We ran DFT-r2SCAN on VMoRu [P4/nmm] and found that its quadrupole coupling size (Mo) is 1.84 MHz, its highest NQR line (Mo) is 0.552 MHz, its field gradient Vzz (Ru) is -0.94 ×10²¹ V/m², its field gradient's asymmetry (Ru) is 0.00, its quadrupole coupling size (Ru) is 10.4 MHz and its highest NQR line (Ru) is 3.12 MHz.

When C<sub>7</sub>H<sub>6</sub>N<sub>4</sub>Zn [C2/c] is calculated with DFT-HSE06, the calculated least direct gap is 5.21 eV and the calculated band gap with spin-orbit coupling is 5.19 eV.

When CaAg2Al5 [Immm] is calculated with DFT-r2SCAN, the width of hyperbolic range is 0.00 eV and the mean interband ε2 from 800 to 2500 nm is 24.

When Ag<sub>2</sub>CuSiS<sub>4</sub> [I-4] is calculated with DFT-r2SCAN, the elastic constant (C16) is -0.9 GPa.

When KNi<sub>2</sub>P<sub>2</sub> [C2/m] is calculated with DFT-r2SCAN, the quadrupole coupling size (Ni) is 11.9 MHz, the highest NQR line (Ni) is 6.85 MHz, the field gradient Vzz (P) is 5.88 ×10²¹ V/m² and the field gradient's asymmetry (P) is 0.17.

We ran DFT-r2SCAN on ordered Hf<sub>0.5</sub>Ti<sub>0.5</sub>Ag<sub>2</sub> [P4/mmm] and found that its absorption of a small sphere in water (400 to 700 nm) is 18 μm²/μm³ and its absorption of a small sphere in water (700 to 1350 nm) is 4.8 μm²/μm³.

When Li<sub>3</sub>SbSe<sub>4</sub> [I-42m] is calculated with r2SCAN+rVV10, the energy above hull is 14 meV/atom, the cohesive energy is 3.19 eV/atom, the density is 3.83 g/cm³ and the formation energy with spin-orbit coupling is -0.876 eV/atom.

When MnPd<sub>3</sub>Pt<sub>2</sub> [Cmmm] is calculated with DFT-r2SCAN, the states at the Fermi level is 0.90 per eV per atom.

When BaAs<sub>2</sub>S<sub>4</sub> [P1] is calculated with DFT-HSE06, the calculated least direct gap is 2.75 eV and the calculated band gap with spin-orbit coupling is 2.70 eV.

When Li<sub>6</sub>CdI<sub>8</sub> [Fm-3m] is calculated with r2SCAN+rVV10, the mean Bader basin volume (Li) is 4.2 Å³, the mean Bader basin volume (Cd) is 18.3 Å³ and the mean Bader basin volume (I) is 48.0 Å³.

When FrK<sub>2</sub>TaPo<sub>4</sub> [I-42m] is calculated with r2SCAN+rVV10, the mean Bader charge (Fr) is 0.72 e, the mean Bader charge (K) is 0.80 e, the mean Bader charge (Ta) is 1.30 e and the mean Bader charge (Po) is -0.91 e.

We ran DFT-r2SCAN on Au<sub>7</sub>Sn<sub>3</sub> [C2/m] and found that its permittivity at 633 nm (ε1) is -20 and its permittivity at 633 nm (ε2) is 22.

We ran DFT-HSE06 on Rh<sub>2</sub>RuO<sub>6</sub> [P4<sub>2</sub>/mnm] and found that its sizes of the largest moments within atomic spheres (Ru) is 0.92 μB and its sizes of the largest moments within atomic spheres (Rh) is 0.41 μB.

We ran DFT-r2SCAN on Sc<sub>2</sub>SnO [Pnma] and found that its electrons per atom (filled shells, Sc 3d) is 1.6, its band centre from the Fermi level (filled shells, Sc 3d) is -3.18 eV, its electrons per atom (filled shells, Sn 5s) is 1.5, its band centre from the Fermi level (filled shells, Sn 5s) is -7.65 eV, its electrons per atom (filled shells, Sn 5p) is 3.3 and its band centre from the Fermi level (filled shells, Sn 5p) is -2.32 eV.

When La<sub>4</sub>FeGa<sub>3</sub>O<sub>12</sub> [P-1] is calculated with r2SCAN+U, the mean Bader basin volume (La) is 17.4 Å³, the mean Bader basin volume (Fe) is 7.2 Å³, the mean Bader basin volume (Ga) is 6.7 Å³ and the mean Bader basin volume (O) is 11.8 Å³.

When Y<sub>4</sub>SiBiSe<sub>2</sub> [P2/m] is calculated with r2SCAN+rVV10, the states at the Fermi level per eV per atom of its element (Y 4d) is 0.40, the states at the Fermi level per eV per atom of its element (Si 3p) is 0.092, the states at the Fermi level per eV per atom of its element (Bi 6s) is 0.002, the states at the Fermi level per eV per atom of its element (Bi 6p) is 0.091 and the states at the Fermi level per eV per atom of its element (Se 4p) is 0.052.

We ran r2SCAN+rVV10 on Tl2B2S5 [Cmcm] and found that its hole mass (along b) is 0.75 m_e, its hole mass (along a) is 1.2 m_e and its hole mass (along c) is 3.0 m_e.

We ran r2SCAN shifted to the HSE06 gap on Mg<sub>2</sub>HgZnS<sub>4</sub> [I-42m] and found that its onset of direct absorption at 1 per μm is 2.82 eV, its calculated onset above band gap is 0.03 eV, its onset of direct absorption at 10 per μm is 3.75 eV, its direct absorption at 589 nm is 0.00 per μm and its efficiency of an ideal solar cell 0.5 μm thick by direct absorption is 6.7 %.

We ran r2SCAN+rVV10 on C<sub>10</sub>H<sub>16</sub>N<sub>2</sub>O<sub>8</sub> [P-1] and found that its bulk over shear modulus is 2.71, its longitudinal sound speed is 4.44 km/s, its transverse sound speed is 2.21 km/s, its mean sound speed is 2.48 km/s, its Debye temperature is 364 K and its minimum lattice thermal conductivity is 1.2 W/(m K).

When Rb<sub>2</sub>Ag<sub>2</sub>SiS<sub>4</sub> [C2/c] is calculated with r2SCAN+rVV10, the volume is 25.3 Å³ per atom.

When Pb<sub>4</sub>HgF<sub>10</sub> [R-3m] is calculated with r2SCAN + SOC, the valence spin splitting is 0.00 meV, the valence spin splitting coefficient α is 0.00 eV Å, the conduction spin splitting is 0.00 meV and the conduction spin splitting coefficient α is 0.00 eV Å.

When langbeinite-type Ba<sub>2</sub>Zr<sub>2</sub>Si<sub>3</sub>O<sub>12</sub> is calculated with r2SCAN shifted to the HSE06 gap, the refractive index at long wavelengths is 1.77, the electronic permittivity is 3.12, the refractive index at 589 nm is 1.79, the Abbe number is 49, the onset of direct absorption at 1 per μm is 6.31 eV and the calculated onset above band gap is 0.17 eV.

When CaEu(OH)<sub>2</sub>Cl<sub>2</sub> [P3m1] is calculated with DFT-r2SCAN, the quadrupole coupling size (Eu) is 323 MHz and the highest NQR line (Eu) is 96.9 MHz.

We ran DFT-r2SCAN on La<sub>2</sub>Co<sub>9</sub>Al [Cmmm] and found that its electrons per atom (filled shells, Al 3p) is 2.5 and its band centre from the Fermi level (filled shells, Al 3p) is -3.13 eV.